Computed values

crystal & symmetry & system & method & remark & result & experiment \\
\hline
Co₇Fe₈Pd & #123 & - & EAM (force field) & - & bulk modulus 184 GPa & - \\
AlGaLa₂Se₆ & #12 & - & DFT (LDA) & doubtful: the gap is so narrow that the bands may be inverted & hole effective mass (harmonic mean over directions) 0.291 m₀ & - \\
cubic perovskite rubidium germanium bromide & - & - & DFT (LDA) & - & formation energy per atom -1.37 eV per atom & - \\
cubic silver oxide & - & ε_biax = -1.5% in the (001) plane & SCAN & - & strain-induced change in total energy 1.210 meV/atom; average in-plane stress (tensile positive) -0.548 GPa & - \\
Sn2GeSi & P-4m2 & +1% uniaxial strain along [110] & PBE0 & - & computed lowest direct band-gap energy E_dir 1.174 eV & - \\
lead metagermanate & #8 & [100] axis strained uniaxially by +2% & LAK & - & computed lowest direct band-gap energy E_dir 0.991 eV & - \\
ordered Zr₀.₅Hf₀.₅O₂ & #115 & ε_biax = +2% in the (001) plane & HSE06@PBE & - & computed electronic band gap 5.88 eV & - \\
CrTiTaN3 & P3m1 & - & DFT-PBEsol & doubtful & formation energy per atom -1.13 eV per atom & - \\
AgAu₃ & #221 & at the lattice parameters of Au₃Zn & DFT (LDA) & doubtful & DOS near E_F (about ±0.2 eV) 0.242 states/eV per atom; Fermi velocity averaged over the Fermi surface 10.54 10⁵ m/s & - \\
NbO₅W & #107 & - & DFT-PBE & - & unit cell dimension a 5.272 Å; lattice parameter c 9.392 Å; density ρ 4.539 g/cm3; average nearest-neighbor distance 1.881 Å; shortest Nb–neighbor distance in the first coordination shell 1.922 Å; longest Nb–neighbour distance in the first coordination sphere 1.952 Å & - \\
zinc manganite & #74 & ε_biax = -0.5% in the (001) plane & DFT-PBE & - & longest O–neighbour distance in the first coordination sphere 2.211 Å & - \\
molybdenum disulfide & - & 2D form, at the lattice parameters of MoSe₂ & DFT-PBEsol & - & valence band maximum below the vacuum level 5.76 eV & - \\
AlB₅N₆ & #8 & ε_biax = +0.8% in the (001) plane & DFT (LDA) & - & strain-induced change in total energy 2.100 meV/atom; average in-plane stress (tensile positive) 6.831 GPa & - \\
HgMg₂O₄Zn & #99 & - & DFT-PBE & - & volume 11.8 Å³/atom & - \\
Janus SSeSn & - & - & optB88-vdW & - & formation energy per atom -0.44 eV per atom & - \\
C₆HfNb₃Ta₂ & #8 & - & PET-MAD-S 1.6 (machine-learned potential) & - & frequency of the lowest Γ-point optical mode (negative values denote imaginary frequencies) 90.84 1/cm & - \\
O₆PbSc₂Zn & #187 & - & DFT-PBE & - & density ρ 5.875 g/cm3; average nearest-neighbor distance 2.068 Å; unit cell dimension a 3.619 Å; lattice parameter c 11.43 Å; ⟨d⟩ from the Sc site to its 7 NNs 2.294 Å & - \\
silicon clathrate VIII & - & P = 0.5 GPa & PBE0@PBE & - & computed lowest direct band-gap energy E_dir 2.648 eV & Si (Fd-3m) at ambient pressure: smallest direct gap 3.4 eV (300 K) \\
CoGe₂Mn₂Ni & #187 & ε_biax = -0.5% in the (0001) plane & rev-vdW-DF2 & - & DOS near E_F (about ±0.2 eV) 0.780 states/eV per atom; spin polarization around the Fermi energy -19.30 %; maximum local spin moment 2.582 Bohr magnetons; strain-induced change in total energy 0.881 meV/atom; average in-plane stress (tensile positive) -1.993 GPa & - \\
magnesium metastannate & #140 & - & MACE-MPA-0 (machine-learned potential) & - & volume 12.2 Å³/atom & - \\
NbO₄V & #65 & ε_biax = -0.5% in the (001) plane & DFT-PBEsol & - & net magnetic moment μ 0.31 μB per atom & - \\
Mo₂N₃W & #12 & +2.25% shear, axes [001] and [010] & DFT-PBE & - & DOS near E_F (about ±0.4 eV) 0.470 states/eV per atom; strain-induced change in total energy 3.682 meV/atom; stress in shear 5.167 GPa & - \\
BaSb₂ & #11 & [010] axis strained uniaxially by +3% & DFT-r2SCAN & doubtful & DOS near E_F (about ±0.2 eV) 0.138 states/eV per atom & - \\
ordered WS₀.₅Se₁.₅ & - & 2D form & DFT-r2SCAN & doubtful & valence band maximum below the vacuum level 5.26 eV & - \\